isolated C⁰–K⁰ atom pair, lowest state identified, negative values mean the potassium end is negative by scalar-relativistic r2SCAN => dipole moment (0.1 Å apart) 2.40 D, dipole moment (0.125 Å apart) 2.11 D, dipole moment (0.15 Å apart) 1.80 D, dipole moment (0.2 Å apart) 1.35 D, dipole moment (0.25 Å apart) 1.11 D, dipole moment (0.3 Å apart) 0.90 D
isolated H⁰–Br⁰ atom pair, lowest state identified, negative values mean the bromine end is negative by scalar-relativistic r2SCAN => dipole moment (1.2 Å apart) -0.73 D
gaseous Sb(OH)3 by PBE0-D3(BJ) => dipole moment 1.77 D, HOMO energy -8.13 eV, calculated HOMO-LUMO gap 7.11 eV, zero-point energy 103.8 kJ/mol, standard entropy at 298 K 347 J/(mol K), harmonic wavenumber of the strongest infrared band 624 cm-1
an isolated pair of neutral H and In atoms, lowest electronic state found, positive if the In end is positive by scalar-relativistic r2SCAN => dipole moment (1.2 Å apart) -1.85 D, dipole moment (1.3 Å apart) -1.54 D, dipole moment (1.4 Å apart) -1.17 D
gaseous SnCl by PBE0-D3(BJ) (remark: spin-orbit coupling is treated only roughly) => dipole moment 2.54 D, HOMO energy -5.00 eV, calculated HOMO-LUMO gap 1.83 eV, zero-point energy 2.1 kJ/mol, standard entropy at 298 K 253 J/(mol K), harmonic wavenumber of the strongest infrared band 347 cm-1
isolated Re⁰–Pb⁰ atom pair, lowest state identified, negative values mean the lead end is negative by scalar-relativistic r2SCAN => dipole moment (1.6 Å apart) 0.72 D, dipole moment (1.8 Å apart) 0.18 D, dipole moment (2 Å apart) -0.74 D, dipole moment (2.2 Å apart) -1.08 D, dipole moment (2.4 Å apart) -1.14 D
gaseous BiFCl2 by PBE0-D3(BJ) => dipole moment 4.16 D, HOMO energy -9.05 eV, calculated HOMO-LUMO gap 6.92 eV, zero-point energy 9.9 kJ/mol, standard entropy at 298 K 347 J/(mol K), harmonic wavenumber of the strongest infrared band 575 cm-1
gaseous GaC8H20NO, the monomer of Ga2(C6H14NO)2(Me)4 (C6H14NO has SMILES CNCC(C)(C)C[O-]), from the crystal with space group P21/c, 2 formula units per primitive cell, hypothetical packing copied from the Al analogue by rev-vdW-DF2 => dipole moment 4.53 D